Computed values

Compound & System & Functional & Remark & Result \\
\hline
the second intermediate in the aqueous cleavage of the Si-N bond of Si(NH2)3-N(CH3)SiH3 (a cluster model of SiCN) by HF with H3O⁺ & 3 further explicit waters, etchant at 1 mol/L, its parts already together, associative path; at this point: adduct & ωB97M-V/SMD//B3LYP-D4 & - & Wiberg bond index of the Si–N bond to the leaving group 0.68; charge of the central Si in Knizia's intrinsic atomic orbital scheme 1.75 e; partial charge on the leaving nitrogen from intrinsic atomic orbital analysis -1.02 e \\
the gas-phase ion-pair formation e⁻ + Pb(OH)4 → Pb(OH)3⁺ + OH⁻ + e⁻ & - & PBE0-D3(BJ)//ωB97X-D3(BJ) & not checked against measurements & thermochemical onset at 0 K 9.47 eV \\
α-quartz SiO$_2$ & $\mathrm{C_{Si}}$-$\mathrm{Ge_{Si}}$, charge -1, spin 1/2, about C1 symmetry, nucleus: O with 1 Si at 1.60 Å and 1 Ge at 1.90 Å, 1.9 Å from the atom with the most spin & DFT-HSE06 & this charge is never the stable one & ¹⁷O Fermi contact term -115 MHz; uniaxial hyperfine constant b of the oxygen-17 nucleus (A∥ = a + 2b) -30.3 MHz; atomic spin population (Voronoi partitioning) 0.181 electrons; N$_s$↑ − N$_s$↓ in the atom's PAW sphere 0.014 electrons; atomic p spin population ρ$_p$ (PAW sphere) 0.145 electrons \\
(2×1) Si(100) with H on every dimer atom, one each & etch step (*Ge)(*Si)(*SiH)SiF + HF(g) + H2O(g) → (*Ge)(*SiH)SiF2 + *SiH + H2O(g) (HF breaking the Si-Si back bond, with H2O as the proton's relay; Ge in place of one of the site's Si neighbours), surface unit cell of 1.18 nm² & RPBE//r²SCAN+rVV10 & not checked against measurements & initial-state coadsorption energy E$_{coads}$ for both molecules (negative values indicate binding) -0.27 eV; E$_{rxn}$, isolated reactants to isolated products -0.38 eV; ΔE from separated reactants to adsorbed products, prior to desorption -0.27 eV; E$_{des}$ of the gaseous product -0.11 eV \\
aqueous Si–N bond hydrolysis in the silicon nitride model cluster Si(OH)$_3$-NH$_2$ with assistance from H$_2$PO$_4$⁻ & 1 M etchant, 3 more waters treated explicitly, associative channel, distinct from the lowest-lying path found & ωB97M-V/C-PCM//B3LYP-D4 & this method missed its lab check; ωB97M-V's Si-N barriers are far below those from measured etch rates & Gibbs free energy of activation ΔG‡ at 25 °C for the greatest climb from the reactants or any previously reached minimum 69.8 kJ mol⁻¹ \\
amorphous multicomponent oxide with In, Ga and Zn cations in a mole ratio of 4:2:3 & O atom (neighbours In at 2.06 Å (which has 5 O), Zn at 2.07 Å (4 O), In at 2.13 Å (5 O), In at 2.30 Å (6 O); 2.76 Å from the defect) at interstitial H (charge -1; as H on metal; nearest metals Zn at 1.7 Å, Zn at 1.8 Å, In at 2.4 Å, In at 3.2 Å and Ga at 3.2 Å) & r²SCAN ΔSCF & not checked against measurements; a learned potential made the glass; usually not the lowest form at this charge; includes a lasting rearrangement of the glass; without the cell's charged background, about 0.2 eV higher per unit of positive charge & O 1s XPS binding energy shift vs. the mean over O atoms in the defect-free film -0.38 eV \\
gas-phase dissociation MoCl3(PMe3)2 → MoCl3(PMe3) + PMe3 & - & B2GP-PLYP-D3(BJ)//ωB97X-D3(BJ) & not checked against measurements; a ground state's spin is unsure & bond dissociation energy at 0 K 1.65 eV \\
short-circuited thin-film capacitor of (001)-oriented P4mm PbZr$_{0.5}$Ti$_{0.5}$O$_3$ contacted by the NiO$_2$ planes of two LaNiO$_3$(001) electrodes & 17 cation planes thick, ending in PbO, ordered alloy, cubic perovskite LaNiO3 strained to fit the film, abrupt single-domain model & PBEsol on r²SCAN+rVV10 geometries & the same calculation in r2SCAN+rVV10 missed its lab check; the electrode is strained by up to 5.1%; sensitive to spin; carriers spilled into the film in r2SCAN+rVV10, so barriers and fields reflect a pinned band edge, not the interface; includes any change in the interface's bonding & change in electron Schottky barrier height on polarization reversal (P away from minus toward the electrode) 1.08 eV \\